DFT results

pristine Ru(0001) compared to a-SiO2 with a surface OH density of 4.1 per nm², initial uptake of (2,4-dimethylpentadienyl)(ethylcyclopentadienyl)ruthenium after the inhibitor bis(dimethylamino)dimethylsilane (100 Pa; a layer with a one-molecule gap in each cell wherever it stays), precursor pressure at the surface 10 Pa by transition-state theory on r2SCAN+rVV10 (no better than guessing on published processes) (remark: this method missed its lab check on sticking probabilities; first steps on ideal surfaces, not a film's selectivity; one patch of a glass that a learned potential made; the slab has a lower form; this approach missed its lab check on selectivity; uptake on Ru(0001) may be too high; uptake on SiO2 is rough) => log10(R_Ru(0001)/R_SiO2) for uptake at 150 °C 12.7, log10(R_Ru(0001)/R_SiO2) for uptake at 250 °C 10.1, log10(R_Ru(0001)/R_SiO2) for uptake at 350 °C 8.7